DFT results

Task: estimate the r²SCAN result for In2Se in P-3m1 (-1.5% biaxial strain in the (11-20) plane).
Answer: a-axis lattice constant 4.099 angstrom, cell parameter along the c axis 5.469 angstrom, crystal density 6.355 g/cm3, ⟨d<sub>NN</sub>⟩ 2.902 angstrom, shortest In–X distance (X in the first shell) 2.902 angstrom and longest In bond length in the first coordination shell 3.143 angstrom
As measured, unstrained In2Se (phase not stated) has a density of 6.17 g/cm³.

Q: What does r²SCAN give for CdS in R3m?
A: The a-axis lattice constant is 4.161 angstrom, the cell parameter along the c axis is 30.48 angstrom, the crystal density is 4.724 g/cm3 and the ⟨d<sub>NN</sub>⟩ is 2.544 angstrom.
When CdS (P63mc) is measured, the density is 4.82 g/cm³ (300 K).

Q: What does HSE06+D3 give for ordered BCl<sub>1.5</sub>I<sub>1.5</sub> in P-6 (at 1.5 GPa)?
A: The a-axis lattice constant is 6.661 angstrom, the cell parameter along the c axis is 6.498 angstrom, the crystal density is 3.383 g/cm3, the ⟨d<sub>NN</sub>⟩ is 1.915 angstrom, the shortest I–X distance (X in the first shell) is 2.098 angstrom and the longest I bond length in the first coordination shell is 2.098 angstrom.

Task: estimate the r²SCAN+D3(BJ) result for VMoNbS<sub>6</sub> in Cm ((001)-plane biaxial strain: +1%).
Answer: a-axis lattice constant 16.89 angstrom, lattice constant b 3.256 angstrom, cell parameter along the c axis 6.265 angstrom, crystal density 4.372 g/cm3, ⟨d<sub>NN</sub>⟩ 2.380 angstrom and shortest Nb–X distance (X in the first shell) 2.442 angstrom